AlCl₃ on clean Cu(110) (coverage 0.93 per nm², intact) was studied in rev-vdW-DF2, where its min. d(Al–Cu), adsorbate Al to surface Cu equals 2.54 angstrom.